First-principles data

the gas-phase addition OsO4 + HCHO → OsO2(HCOO)(OH) by ωB97M-V//ωB97X-D3(BJ) -> Eckart-barrier tunneling enhancement factor at the highest saddle point at 100 °C 2.9, Eckart-barrier tunneling enhancement factor at the highest saddle point at 200 °C 1.9, Eckart-barrier tunneling enhancement factor at the highest saddle point at 300 °C 1.5, Eckart-barrier tunneling enhancement factor at the highest saddle point at 400 °C 1.3
gas-phase reaction MoOCl4 + Si(OH)2(OSiH3)2 → Mo(OSi(OH)(OSiH3)2)(OH)Cl4, second reactant: a molecular model of a geminal silanol; surface modeled: silica by ωB97M-V//ωB97X-D3(BJ) (remark: not checked against measurements) -> heat of reaction ΔH at 298 K 36.3 kJ mol⁻¹, free enthalpy of reaction Δ_rG at 100 °C and 1 bar 107.8 kJ mol⁻¹, free enthalpy of reaction Δ_rG at 200 °C and 1 bar 127.7 kJ mol⁻¹, free enthalpy of reaction Δ_rG at 300 °C and 1 bar 147.4 kJ mol⁻¹, free enthalpy of reaction Δ_rG at 400 °C and 1 bar 167.1 kJ mol⁻¹
H/Si0.5Ge0.5(100)-(2×1) (two H per dimer, one on each atom), reaction Ge-H* + SiH3Me → Ge-SiH2Me* + H2 (SiH3Me = methylsilane), 1.22 nm² supercell, gas pressure 10 Pa by transition-state theory on ωB97M-V//r2SCAN+rVV10 (remark: r2SCAN+rVV10 missed its lab check on sticking probabilities; one random arrangement of the alloy) -> log10 of the first-order rate constant for reaction of the adsorbed species, in s⁻¹, at 250 °C -9.5
W on Hf's site near the interface of amorphous HfO2 on amorphous InGa3Zn2O8, 0.6 Å into the amorphous HfO2 from interface 2, at a site bonded to 6 O by DFT-HSE06 (remark: one site in one model) -> integrated spin density in charge state +2 0.00 μ_B, shortest interatomic distance from the W atom to a bonded neighbour, O, charge state +2 1.815 Å, atomic charge of W in the intrinsic atomic orbital basis, charge state +2 2.04 e
amorphous InGaZnO4 (cooled at 270 K/ps), Ga atom (bonded to 5 O; 2.71 Å from the defect) at interstitial H (charge +1; as a hydroxyl; nearest metals Ga at 2.5 Å, Zn at 2.5 Å, Ga at 2.7 Å, Ga at 3.4 Å and In at 3.4 Å) by LAK on r2SCAN geometries (remark: such values missed their lab check; a learned potential made the glass) -> ⁷¹Ga C_Q -10.0 MHz
gaseous V(NMe2)4, name: tetrakis(dimethylamido)vanadium by ωB97M-V without VV10//ωB97X-D3(BJ) -> dipole moment 0.00 D
gaseous Re(O)Me⁻, quartet, anion of: methyloxorhenium by ωB97X-D3(BJ) (remark: a ground state's spin is unsure) -> q_Hirshfeld(Re) -0.20 e, q_Hirshfeld(O) -0.49 e, Hirshfeld charge of the methyl ligand -0.32 e, Hirshfeld atomic spin population of rhenium 2.73, Hirshfeld atomic spin population of oxygen 0.17, spin population on the CH₃ ligand from Hirshfeld analysis 0.10
Al adatom on CuAl(100) (C2/m, Al/Cu termination), ideally cleaved surface, lowest-energy termination, cell angle β = 125° by DFT-PBEsol (remark: the same calculation in r2SCAN missed its lab check on pure metals' adatoms; a lower path may exist; this ideal face wouldn't be stable in equilibrium) -> migration energy E_m for motion across [0-10] 1.06 eV, effective diffusion barrier across [0-10], formation energy plus migration barrier, stoichiometric crystal at 300 °C 1.38 eV
5-layer stack of MoS2 in AbA BcB CaC AbA CaC stacking, sites labeled bottom to top, uppercase for anions and lowercase for cations by HSE06 on r2SCAN+rVV10 geometries (remark: not checked against measurements) -> valence-band maximum (VBM) at Γ vs. vacuum above the slab -5.747 eV, VBM weight on layer 1 from the bottom 2 %, VBM weight on layer 2 from the bottom 13 %, VBM weight on layer 3 from the bottom 36 %, VBM weight on layer 4 from the bottom 40 %, VBM weight on layer 5 from the bottom 10 %
ZrN (Fm-3m), free-standing 0.46 nm thick (100) film, 2 atomic layers by PBEsol + non-self-consistent spin-orbit coupling on rescaled r2SCAN geometries -> DOS at E_F 0.490 states/(eV atom)
amorphous oxide of In and Ga in the atomic ratio 1:2, O atom (bonded to 2 In and 2 Ga at 1.86 to 2.56 Å), melt-quench model no. 1, without defects by HSE06 on r2SCAN geometries (remark: such values missed their lab check; a learned potential made the glass) -> ¹⁷O QCC (C_Q) 3.78 MHz
alpha-quartz SiO2 (P3221), Mg on Si's site next to N on O's site, charge +2, spin 1/2, about C1 symmetry, nucleus: Si with 4 O at 1.60 to 1.69 Å, 2.65 Å from the atom with the most spin by DFT-HSE06 (remark: the isotropic part lacks core polarization) -> ²⁹Si Fermi contact term -80.1 MHz, ²⁹Si dipolar hyperfine coupling T (A∥ = a_iso + 2T) -6.16 MHz
OH-terminated amorphous Al2O3 (7.2 OH nm⁻²), inhibitor layer of butyl(dimethylamino)dimethylsilane (bound by SiMe2(nBu)(NMe2) + H* → SiC6H15* + C2H7N), surface cell area 1.11 nm² by r2SCAN+rVV10 (remark: this method missed its lab check on layers' densities and losses; one patch of a glass that a learned potential made; the slab has a lower form) -> coverage at saturation, defined by site exhaustion or by further molecules gaining over 0.5 eV less than the first 2.7 molecules per nm²
cyclo[CH2CH2CH2CH2CH2CH2CHCH]* → cyclo[CH2CH2CH2CHCH2CH2CHCH]* + H* on Rh(111) by rev-vdW-DF2 -> length of the breaking C-H bond in the transition state 1.59 Å, imaginary frequency of the transition state (magnitude, rigid slab) 627 cm⁻¹, net atomic Bader charges summed over the adsorbate in the transition state -0.04 e, ΔZPE‡ (forward) -0.22 eV
an isolated pair of neutral Fe and Y atoms, lowest electronic state found, classical scattering by the repulsive part of the potential, by centre-of-mass energy by scalar-relativistic CCSD(T) (remark: not checked against measurements; a point of its curve is missing; less sure, as one determinant describes the pair poorly) -> transport cross section at 100 eV 3.58 Å², transport cross section at 300 eV 2.33 Å²
a Si vacancy with added 3 H near the interface of SiO2 on the polar faces of 4H-SiC, 3.2 Å into the 4H-SiC from interface 1, the Si face, (0001), of 4H-SiC against SiO2 by HISS (remark: one site in one model; the defect moves or rebonds away from this site; not checked against measurements) -> energy required to remove 3 H as free atoms, with the charge staying at +1 10.09 eV, energy required to remove 3 H as free atoms, with the charge staying at 0 13.13 eV, binding energy (positive if bound) relative to 3 free H atoms (Fermi level at the VBM of 4H-SiC) 9.09 eV, binding energy (positive if bound) relative to 3 free H atoms (Fermi level at mid-gap of 4H-SiC) 12.28 eV